- hcp elemental gallium: r2SCAN density of states within about 0.2 eV of the Fermi level 0.370 states/eV per atom, mean Fermi velocity 17.05 10⁵ m/s, energy relative to the Pa-3 structure -8.39 meV/atom
- Hf-Pd-In compound HfPd2In (P4/mmm), -0.8% equibiaxial strain in (001): LDA density of states within about 0.2 eV of the Fermi level 0.498 states/eV per atom, mean Fermi velocity 4.217 10⁵ m/s, energy relative to the unstrained cell 1.445 meV/atom, mean in-plane stress, positive in tension -1.488 GPa
- L12 Ni3Pt, sheared by +2.4% between the [110] and [001] axes: WC density of states within about 0.2 eV of the Fermi level 1.657 states/eV per atom, mean Fermi velocity 2.490 10⁵ m/s, spin polarisation near the Fermi level -59.61 %, largest spin moment on one atom 0.669 μB, energy relative to the unstrained cell 2.977 meV/atom, shear stress 3.353 GPa
- Ni-In-Bi compound Ni5In2Bi (I4/mmm): SCAN density of states within about 0.2 eV of the Fermi level 0.661 states/eV per atom
- Sc-Fe-Co-Al compound Sc2Fe2CoAl (C2/m), +1% equibiaxial strain in (100): PBEsol density of states within about 0.2 eV of the Fermi level 0.794 states/eV per atom, spin polarisation near the Fermi level -11.87 %, largest spin moment on one atom 1.631 μB, energy relative to the unstrained cell 1.521 meV/atom, mean in-plane stress, positive in tension 1.737 GPa
- tin zinc selenide Sn3ZnSe4 (R-3m): mBEEF density of states within about 0.2 eV of the Fermi level 0.063 states/eV per atom
- Hf-Pd-Cu compound HfPdCu (I4mm): r2SCAN+rVV10 density of states within about 0.2 eV of the Fermi level 0.359 states/eV per atom, mean Fermi velocity 5.342 10⁵ m/s
- Ti-In compound Ti5In3 (Cmmm): r2SCAN density of states within about 0.2 eV of the Fermi level 1.099 states/eV per atom, shear modulus (Hill average) 49.62 GPa, Young's modulus (Hill average) 129.0 GPa, Poisson's ratio (Hill average) 0.300, longitudinal speed of sound in a polycrystal 5.163 km/s, transverse speed of sound in a polycrystal 2.758 km/s
- Fe-Co-Mn-Ni compound FeCoMnNi (P2/m), using the FeCoPtNi cell parameters: LDA density of states within about 0.2 eV of the Fermi level 1.819 states/eV per atom, mean Fermi velocity 1.964 10⁵ m/s, spin polarisation near the Fermi level 11.08 %, largest spin moment on one atom 2.372 μB
- yttrium scandium sulfide YSc2S3 (P-3m1), under uniaxial strain of -3% in the [11-20] direction: HSE06 density of states within about 0.2 eV of the Fermi level 0.379 states/eV per atom
- MnSnS3 (P21/m), spins ferromagnetic: rev-vdW-DF2 density of states within about 0.2 eV of the Fermi level 0.356 states/eV per atom, spin polarisation near the Fermi level -18.62 %, largest spin moment on one atom 3.682 μB
- CaCuBi (P63mc): PBEsol density of states within about 0.2 eV of the Fermi level 0.073 states/eV per atom, shear modulus (Hill average) 34.76 GPa, Young's modulus (Hill average) 85.90 GPa, energy relative to the P63/mmc structure -12.20 meV/atom, Poisson's ratio (Hill average) 0.235, longitudinal speed of sound in a polycrystal 3.650 km/s
- As2Ga2Se3Te3 (P2/m), under uniaxial strain of -0.5% in the [010] direction: MS0 density of states within about 0.2 eV of the Fermi level 0.357 states/eV per atom
- Mg-Hf-Ni-Al compound MgHf2Ni4Al (P-3m1), (10-10) plane strained biaxially by +1%, remaining dimensions unchanged: mBEEF density of states within about 0.2 eV of the Fermi level 0.601 states/eV per atom
- Hf5Pd (Cmmm), +0.5% uniaxial strain along [100]: r2SCAN density of states within about 0.2 eV of the Fermi level 1.113 states/eV per atom, energy relative to the unstrained cell 0.264 meV/atom, uniaxial stress, positive in tension 0.683 GPa
- TiRh (P4/mmm), +2% biaxial strain in the (001) plane: r2SCAN density of states within about 0.2 eV of the Fermi level 1.262 states/eV per atom, mean Fermi velocity 3.549 10⁵ m/s, mean in-plane stress, positive in tension 2.594 GPa
- Au3FO4S (P-43m): LDA+U density of states within about 0.2 eV of the Fermi level 0.434 states/eV per atom
- hafnium cobalt germanide HfCoGe2 (P4/nmm): LDA density of states within about 0.2 eV of the Fermi level 0.522 states/eV per atom
- niobium chromium molybdenum boride Nb4CrMoB4 (P4/m), using the Nb4CrCuB4 cell parameters: WC density of states within about 0.2 eV of the Fermi level 0.337 states/eV per atom
- lutetium indium aluminum oxide LuInAl2O6 (P4/mmm): LDA density of states within about 0.2 eV of the Fermi level 0.103 states/eV per atom
- NaOsOBr4 (C2/m): TASK (remark: doubtful: the average over energy may be far from the value at the Fermi level itself, and can even change the other way) density of states within about 0.2 eV of the Fermi level 0.827 states/eV per atom
- NaCl-type mercury(II) sulfide: PBEsol density of states within about 0.2 eV of the Fermi level 0.467 states/eV per atom, mean Fermi velocity 5.804 10⁵ m/s
- CuZrP2 (P4/nmm): MN12-SX density of states within about 0.2 eV of the Fermi level 0.264 states/eV per atom
- Ir-Cu-Ag compound IrCu4Ag (P3m1): WC (remark: doubtful: the average over energy may be far from the value at the Fermi level itself, and can even change the other way) density of states within about 0.2 eV of the Fermi level 0.536 states/eV per atom